Task: estimate the r2SCAN+U+rVV10 result for LiMnPO₄·6H₂O [R3c].
Answer: energy of formation -1.4 eV/atom

Task: estimate the r2SCAN meta-GGA result for SnHfBa₂O₆ [Fm3̄m].
Answer: density 7.75 g/cm³, energy above competing phases -8 meV/atom and cohesive energy 6.15 eV/atom

Task: estimate the HSE06 hybrid DFT result for Li4SbS2Br3 [P21/m].
Answer: calculated least direct gap 2.68 eV

Task: estimate the r2SCAN+U result for CrVO4-type TiPO₄.
Answer: shear modulus 66 GPa and Young's modulus 165 GPa

Task: estimate the r2SCAN+U, with Eu²⁺ and U = 5 eV result for Al₂IrEu [Cmcm].
Answer: position of the lowest empty 4f level by r2SCAN+U 8.9 eV and position of the highest filled 4f level by r2SCAN+U -1.3 eV

Task: estimate the r2SCAN meta-GGA result for scheelite GdLiF₄.
Answer: density 5.37 g/cm³, energy above competing phases 3 meV/atom and cohesive energy 5.51 eV/atom

When Hg3Se2Cl2 (I213) is measured, the density is 7.65 g/cm³ (cubic, X-ray density).
Task: estimate the r2SCAN+rVV10 result for Hg₃Se₂Cl₂ [I2₁3].
Answer: density 7.42 g/cm³, energy above competing phases -61 meV/atom and cohesive energy 2.05 eV/atom

Q: What does r2SCANh give for CaLiP₇ [Pna2₁]?
A: The energy of formation is -0.5 eV/atom.

Task: estimate the r2SCAN+U result for FeB₂O₄ [Pc].
Answer: density 3.90 g/cm³ and energy above competing phases 45 meV/atom

Task: estimate the r2SCAN+rVV10 result for HgTl₂O₂ [C2/m].
Answer: volume 21 Å³/atom

Task: estimate the r2SCAN meta-GGA result for Tl₂CN₂ [C2/m].
Answer: density 6.57 g/cm³, energy above competing phases 81 meV/atom and cohesive energy 4.20 eV/atom

Task: estimate the r2SCAN meta-GGA result for Pt₅FeP [P4/mmm].
Answer: volume 15 Å³/atom

Task: estimate the DFT (PBE) result for Zn₃Sm [P6₃/mmc] (remark: 4f moments left out).
Answer: net moment 0.0 μB/atom

Task: estimate the HSE06 hybrid DFT result for Ga2Te3 [Imm2].
Answer: calculated least direct gap 1.18 eV

Task: estimate the r2SCAN+U+rVV10 result for MnVO3 [P-1].
Answer: volume 11 Å³/atom

Q: What does r2SCAN meta-GGA give for Pt₇NiHo₂ [P4/mmm]?
A: The energy of formation is -0.9 eV/atom.

Task: estimate the r2SCAN meta-GGA result for Mo₆HgSe₂S₆ [R3̄].
Answer: volume 19 Å³/atom

Q: What does r2SCAN+rVV10 give for Mg5S4Br2 [P3m1] (no spin)?
A: The energy of formation is -1.6 eV/atom.

Q: What does r2SCAN+U give for elpasolite VKCs₂F₆?
A: The energy to give off F2 is 9.77 eV per molecule and the mass that the first step gives off as F2 is 12.1 %.

Q: What does r2SCAN+rVV10 give for ScLiRb₂F₆ [Fm3̄m]?
A: The energy of formation is -3.6 eV/atom.

Q: What does r2SCAN meta-GGA give for EuZnBiSb [I4/mmm]?
A: The shear modulus is 25 GPa and the Young's modulus is 62 GPa.

Q: What does DFT (PBE) give for MnBaO₂ [P3₁21]?
A: The density is 5.48 g/cm³, the energy above competing phases is 35 meV/atom and the cohesive energy is 5.06 eV/atom.

Q: What does G0W0@r2SCAN, before the exciton give for scheelite-type TcRbO₄ [I4₁/a]?
A: The calculated band gap by G0W0, before the exciton is 6.62 eV.

Q: What does r2SCAN+U give for FeNaKO₃ [C2/c]?
A: The volume is 14 Å³/atom.